First-principles data

LiTmCu4 (F-43m); r2SCAN meta-GGA; volume 14.4 Å³/atom
Fe5B3 (iron boride) (I4/mcm); r2SCAN meta-GGA; volume 9.0 Å³/atom
YZr2N3 (I4/mmm); r2SCAN meta-GGA; volume 12.8 Å³/atom
Cs2Li3GaO4 (Ibam); r2SCAN meta-GGA; volume 14.9 Å³/atom
Ag8Cd4Sn3ReSe12S4 (Cm); r2SCAN+rVV10; volume 26.2 Å³/atom
MoSBr (F-43m); r2SCAN meta-GGA; volume 21.0 Å³/atom
Hf2WSi2 (hafnium tungsten silicide) (P4/mbm); r2SCAN meta-GGA; volume 16.5 Å³/atom
Ti7NbN8 (titanium niobium nitride) (Fm-3m); r2SCAN meta-GGA; volume 9.7 Å³/atom
Ti4ON3 (Pm-3m); r2SCAN meta-GGA; volume 9.5 Å³/atom
Li4Mo3O8 (lithium molybdenum oxide) (C2); r2SCAN+U; volume 10.8 Å³/atom
Mg2ZnSeS2 (Cmc2_1); r2SCAN+rVV10; volume 22.5 Å³/atom
Hf5Ge3B (P63/mcm); r2SCAN meta-GGA; volume 17.2 Å³/atom